r2SCAN+rVV10 predicts that HfI4 adsorbed on a full inhibitor layer of ethanol (bound by EtOH → C2H5O* + ½ H2; 6.7 per nm²), less one molecule per cell, on clean tungsten (110) surface (1.48 nm² surface unit cell) (remark: not checked against measurements; the reference layer relaxed to a lower form) has an adsorption energy of the intact molecule, negative when bound of -0.56 eV.

rev-vdW-DF2 gives AlI2 adsorbed on Al-terminated θ-CuAl2(001) (remark: this method missed its lab check) a formation energy, ΔE<sub>form</sub>, using solid Al, HI gas and H<sub>2</sub> gas as references of -3.30 eV.

ωB97X-D3(BJ) gives gaseous AlMe(OH)2⁻ (doublet, anion of: dihydroxo(methyl)aluminium) (remark: the ion is at best metastable) an Al–C distance of 1.992 Å, a min. Al-O distance (centre to ligand) of 1.763 Å, a maximum centre-to-ligand Al–O distance of 1.769 Å, a C-Al-O bond angle (min.) of 109 degrees, a maximum C-Al-O angle of 116 degrees and a θ(O–Al–O) of 111 degrees.

r2SCAN predicts that an O atom (bonded to 3 Ga; 2.70 Å from the defect) at an O vacancy holding two H (charge 0; as two H on metals; the missing O was bonded to 1 In and 2 Ga; nearest metals Ga at 2.1 Å, Ga at 2.4 Å, In at 2.5 Å, Ga at 2.9 Å and Ga at 3.3 Å) in a-InGaZnO (In:Ga:Zn = 1:4:1) (remark: not checked against measurements; a learned potential made the glass; with the core hole its sign may differ) has an O 1s BE shift (initial state only) vs. mean O BE of the defect-free film of 0.11 eV and a defect-induced initial-state shift in the O 1s binding energy of the same atom of -0.43 eV.

transition-state theory on r2SCAN+rVV10 predicts that the reaction [C4H9O3P]H* + HfCp(NMe2)3 → [C4H9O3P]Hf(C5H5)(NMe2)2* + HNMe2 (HfCp(NMe2)3 = (cyclopentadienyl)tris(dimethylamido)hafnium) at a full inhibitor layer of butylphosphonic acid (bound by BuPO3H2 → PC4H10O3* + ½ H2; 5.7 per nm²), less one molecule per cell, on clean ruthenium (0001) surface (in-plane cell area 1.57 nm², pressure of the gas 10 Pa) (remark: not checked against measurements; a spectator ligand has slipped on or left its metal; an unconfirmed saddle; the reference layer relaxed to a lower form; with estimated vibrations) has a log10(k_−1/s⁻¹) for the reverse step at 250 °C of 9.7.

r2SCAN+rVV10//rev-vdW-DF2 predicts that the surface reaction CH<sub>3</sub>NH<sub>2</sub>_ads → CH<sub>2</sub>NH<sub>2</sub>_ads + H_ads on RhAl(110), Al/Rh termination (remark: not checked against measurements) has a Δ<sub>r</sub>E for separately adsorbed species of 0.09 eV.

transition-state theory on ωB97M-V//r2SCAN+rVV10 predicts that (cyclopentadienyl)tris(dimethylamido)hafnium adsorbed on a full inhibitor layer of hexanethiol (bound by HexSH + OH* → C6H13S* + H2O; 4.2 per nm²), less one molecule per cell, on amorphous HfO<sub>2</sub> with 6.7×10¹⁴ OH/cm² (in-plane cell area 1.19 nm², pressure of the gas 10 Pa) (remark: not checked against measurements; one patch of a glass that a learned potential made; the reference layer relaxed to a lower form; with estimated vibrations) has a base-10 logarithm of the equilibrium fractional coverage of the intact adsorbate at 250 °C, without reactions of -5.8.

detailed balance with unit sticking on r2SCAN+rVV10//rev-vdW-DF2 gives CH<sub>3</sub>C(CH<sub>2</sub>)OH on Al-terminated RuAl(100) (remark: the same calculation in rev-vdW-DF2 missed its lab check on binding energies) a log10 k<sub>des</sub> (s⁻¹) at 200 °C of 4.6, a log10 k<sub>des</sub> (s⁻¹) at 300 °C of 6.9 and a log10 k<sub>des</sub> (s⁻¹) at 400 °C of 8.5.